N,N'-dimethylacetamidinate (Me-amd) dissociation Al(Me-amd)(CH3)* → Al(CH3)* + Me-amd* on Al/Ir-terminated IrAl(110), Me-amd: N,N'-dimethylacetamidinate by RPBE//rev-vdW-DF2 (remark: the saddle has no imaginary mode on a rigid slab) -> energy barrier for the surface reaction from the adsorbed initial state 0.44 eV
oxidation of the Ge–Si bond in GeH2(SiH3)-SiH3 (a cluster model of SiGe) by aqueous H2O2 in the presence of HF, extra explicit H2O: 3, etchant: 1 M and preassociated, oxidation: single-step by ωB97M-V/SMD//B3LYP-D4 (remark: this method missed its lab check) -> ΔE_elec of the reactant complex vs. separated reactants -16.9 kJ mol⁻¹, electronic energy of the transition state relative to the separated reactants (Ge-O forms, Si-O forms, Ge-Si breaks, O-O breaks and 4 H transfers) 69.3 kJ/mol, electronic energy ΔE of the product complex referenced to the free reactants -456.0 kJ mol⁻¹
a-InGaZnO (In:Ga:Zn = 1:1:2), Zn atom (bonded to 4 O; 2.75 Å from the defect) at an O vacancy (charge +2; the missing O was bonded to 1 In, 1 Ga and 2 Zn; nearest metals Zn at 2.4 Å, In at 2.5 Å, Zn at 2.7 Å, Zn at 2.9 Å and Ga at 3.0 Å) by r2SCAN meta-GGA (remark: such values missed their lab check; a learned potential made the glass; includes a lasting rearrangement of the glass) -> ⁶⁷Zn quadrupolar coupling constant C_Q 35.1 MHz, asymmetry parameter η of the electric field gradient tensor 0.85
SiO2 (amorphous, OH surface density 4.1/nm²), etch step (*O)2SiCl2 + HF(g) → (*O)SiCl2F + *OH (HF breaking the Si-O back bond; once the site has reacted with 1 HCl), at the Si atom initially bonded to two O (1.60, 1.61 Å) and two Cl (2.02, 2.04 Å), 1.61 Å bond cleaved, 1.45 nm² surface cell by r2SCAN+rVV10 (remark: this method missed its lab check on barriers; one patch of a glass that a learned potential made; one site of one small amorphous model; the surface is metastable, as it has a lower form) -> E(TS) − E(adsorbed reactants) 1.43 eV, saddle-point energy relative to the separated-reactant asymptote 0.73 eV, reverse barrier height 1.47 eV
Al(CH3CH(CH2)CH3)3 adsorbed on Al-terminated θ-CuAl2(001) precovered with 2.7 CH3CH(CH2)CH3 per nm², lateral cell area: 1.83 nm² by optB88-vdW//rev-vdW-DF2 (remark: the same calculation in rev-vdW-DF2 missed its lab check on clean surfaces; the layer rearranges into a higher form than its reference, and a lower one may exist; it may split as it lands; the search may have missed a lower arrangement of the layer) -> E_ads (negative if bound) -1.56 eV
a free-standing (011) film of 8 cation layers cut from monoclinic (P21/c) HfO2, 2×1 cell, bare by r2SCAN+rVV10 (remark: not checked against measurements) -> mean nearest-neighbor cation–anion distance in cation layer 1 from the surface (two-face average) 2.062 Å, mean nearest-neighbor cation–anion distance in cation layer 2 from the surface (two-face average) 2.120 Å, mean nearest-neighbor cation–anion distance in cation layer 3 from the surface (two-face average) 2.123 Å, mean nearest-neighbor cation–anion distance in cation layer 4 from the surface (two-face average) 2.127 Å
dissociation of adsorbed Al(C2H5)3Br into Al(C2H5)3* and Br* on Al-terminated Al3Ti(110) by r2SCAN+rVV10//rev-vdW-DF2 (remark: the same calculation in rev-vdW-DF2 missed its lab check; a reactant or product has no intact minimum) -> energy barrier for the surface reaction from the adsorbed initial state 0.42 eV
cubic Cu (#225), freestanding 1.99-nm-diameter nanowire oriented along the [110] direction, periodic cell containing 69 atoms by RPBE on rescaled r2SCAN geometries (remark: not checked against measurements) -> per-atom excess energy E_exc vs. bulk (0 K) 0.185 eV atom⁻¹, excess energy per unit nominal surface area at 0 K 1.22 J/m²
V_O defect in amorphous Ga-Zn oxide, Ga/Zn = 5/1, 174-atom cell, configuration 8 by r2SCAN + transition-state theory (remark: a learned potential made the glass; not checked against measurements) -> effective activation energy of defect diffusion, charge state +2, 100 to 400 °C 1.88 eV, log10 of the Arrhenius prefactor of the diffusivity in cm²/s for charge +2 between 100 and 400 °C -1.3
Si, gold–oxygen complex (Au_{Si}–O_{i}), charge 0, spin 1/2, about Cs symmetry, nucleus: O with 2 Si at 1.62 to 1.63 Å, part of the defect, 3.79 Å from the atom with the most spin by r2SCAN on HSE06 geometries (remark: in a test radical the isotropic part was over 25% off the all-electron value) -> ¹⁷O A_iso 0.64 MHz, b(¹⁷O) in A∥ = a + 2b 0.10 MHz
Si-terminated fluorite NiSi2(111) / about 10 Å of melt-quenched TiN / Si-terminated fluorite NiSi2(111) junction, lowest-energy pick from 3 small samples, bottom up, close-packed rows parallel, leads twinned with respect to each other by PBEsol + Landauer transport (remark: the same calculation in r2SCAN missed its lab check on sharp joins of pure metals; a learned potential made the glass) -> resistance–area product (RA) 7.53 fΩ m², R̄ 82.4 %, ballistic Landauer conductance per unit area 0.1095 ×10¹⁵ S/m²
amorphous In2O3, In atom (bonded to 5 O; to 6 O without the defect; 2.37 Å from the defect) at an O vacancy holding one H (charge +1; as H on metal; the missing O was bonded to 4 In; nearest metals In at 2.0 Å, In at 2.1 Å, In at 2.4 Å, In at 2.4 Å and In at 3.7 Å) by r2SCAN meta-GGA (remark: not checked against measurements; a learned potential made the glass; without the cell's charged background, about 0.2 eV higher per unit of positive charge; with the core hole its sign may differ) -> In 1s binding energy shift in the initial-state approximation, relative to the In mean in the pristine film 0.19 eV, initial-state In 1s core-level binding energy shift relative to the same atom in the defect-free structure 0.46 eV
SiClI3* → SiClI2* + I* on Ni/Si-terminated NiSi(111) by harmonic transition-state theory on rev-vdW-DF2 (remark: this method missed its lab check on barriers; the saddle is mainly another motion than the bond's breaking) -> log₁₀ of the forward rate constant k_f (s⁻¹) at 200 °C 12.3, log₁₀ of the forward rate constant k_f (s⁻¹) at 300 °C 12.4, log₁₀ of the forward rate constant k_f (s⁻¹) at 400 °C 12.5, log10 of the reverse rate constant in s⁻¹ at 300 °C, per site at unit coverages -4.1, log₁₀ of the surface reaction probability per collision from the gas phase at 300 °C 0.0
two-atom system of uncharged Mg and K in free space, lowest-energy electronic solution found, vs. two non-interacting atoms by scalar-relativistic ωB97M-V (remark: not checked against measurements) -> interaction energy ΔE_int at 0.9 Å 101.6 eV, interaction energy ΔE_int at 1 Å 73.22 eV, interaction energy ΔE_int at 1.1 Å 51.95 eV, interaction energy ΔE_int at 1.2 Å 36.51 eV, interaction energy ΔE_int at 1.3 Å 25.73 eV, interaction energy ΔE_int at 1.4 Å 18.39 eV
model native oxide of Cu: Cu2O(100), bridging OH coverage 5.6 per nm², reaction C5H7O2* + H* → Hacac at a full inhibitor layer of acetylacetone (enol) (bound by Hacac + OH* → C5H7O2* + H2O; 2.8 per nm²), slab cell with a surface area of 1.43 nm² by transition-state theory on r2SCAN+rVV10 (remark: this method missed its lab check on layers' densities and losses; the saddle may be that of another motion) -> forward activation energy from the Arrhenius equation at 250 °C 1.86 eV, log10 of the forward pre-exponential factor (in s⁻¹) at 250 °C 13.1, log10[k₊ (s⁻¹)] for the forward reaction at 250 °C -4.8, decadic logarithm of the reverse reaction rate constant, k in s⁻¹, at 250 °C 11.8
monoclinic (P21/c) ZrO2 with Gd on 6.25% of the cation sites, Ge on 3.12% of the cation sites and compensating vacancies on 1.56% of the O sites, stress-free, one quasi-random Zr29Gd2GeO63 cell by DFT-LDA (remark: not checked against measurements) -> mean electronic dielectric constant 5.18
cubic RuAl (#221), random vacancies on the Ru sublattice, 2.8 defects per 100 lattice sites, i.e. 6% of the Ru sublattice, static lattice, directionally averaged by LDA + Kubo-Greenwood on PBEsol geometries (remark: not checked against measurements) -> residual resistivity ρ_0 18.8 micro-ohm cm, ρ_res/c (c = defect concentration) 6.6 μΩ cm per % of sites
Si3H8* → SiH3SiH2SiH2* + H* on Si-terminated TiSi(210) (b < c < a) by rev-vdW-DF2 (remark: it probably has a faster way to split) -> length of the breaking Si-H bond in the transition state 1.76 Å, magnitude of the TS imaginary frequency with the slab atoms held fixed 372 cm⁻¹, total net Bader charge of the adsorbed species in the TS geometry -1.28 e, zero-point vibrational energy correction to the forward reaction barrier -0.09 eV
TaSi2 (P6222), Pt migration by the vacancy mechanism, on Ta's site, paired with a vacancy of Ta by RPBE on r2SCAN geometries (remark: not checked against measurements; an upper bound; activation energies built on it missed their lab check) -> E_m along [001] 5.36 eV, upper bound on the migration barrier for three-dimensional diffusion 5.67 eV, energy of the highest solute–vacancy exchange transition state above the lowest-energy solute–vacancy pair 1.67 eV
Ti at an Ta site in a-Ta4N, site-averaged by r2SCAN meta-GGA (remark: not checked against measurements; a learned potential made the glass; sites were chosen for an easy hop of the host's atom) -> impurity–vacancy binding energy with a neighboring V_Ta (positive values mean attraction) -0.07 eV
the reaction Ir(acac)(CO)2* + O* → Ir(CH3C(O)CC(CH3)O)(CO)2* + OH* on Ir(111) precovered with 5.0 O per nm², 1.61 nm² cell, acac: acetylacetonate by RPBE//rev-vdW-DF2 (remark: the clean surface's cell may differ in width) -> transition-state destabilisation relative to the clean surface, both energies referenced to the gas (positive = less stable) 1.36 eV
CH2CH2CHC* → CHCH2CHC* + H* on Ru(0001) by rev-vdW-DF2 (remark: this method missed its lab check) -> energy barrier for the surface reaction from the adsorbed initial state 0.38 eV
MAX-phase Zr2InN, structure optimized with r2SCAN by HSE06 + Boltzmann transport with a constant mean free path (remark: not checked against measurements) -> orbital MR (B ⊥ I, Bλ = 100 T nm, three-axis average) 1.6 %, orbital MR (B ⊥ I, Bλ = 1000 T nm, three-axis average) 44 %, ordinary (orbital) longitudinal magnetoresistance averaged over three axes at a field–mean-free-path product of 100 T nm 0.56 %, ordinary (orbital) longitudinal magnetoresistance averaged over three axes at a field–mean-free-path product of 1000 T nm 11 %
InGaZnO4 quenched into the amorphous state at 3 K ps⁻¹, O atom (bonded to 1 In, 2 Ga and 1 Zn; to 1 In, 1 Ga and 1 Zn without the defect; 2.77 Å from the defect) at interstitial H (charge -1; as a hydroxyl; nearest metals Zn at 2.5 Å, Zn at 2.6 Å, Ga at 2.7 Å, Zn at 2.8 Å and Ga at 3.2 Å) by r2SCAN meta-GGA (remark: not checked against measurements; a learned potential made the glass; metals trap two of the electrons, and in HSE06 such forms are almost never as stable as charge +1; includes a lasting rearrangement of the glass; without the cell's charged background, about 0.2 eV higher per unit of positive charge; with the core hole its sign may differ) -> O 1s binding energy shift in the initial-state approximation, relative to the O mean in the pristine film 0.72 eV, initial-state O 1s core-level binding energy shift relative to the same atom in the defect-free structure 0.72 eV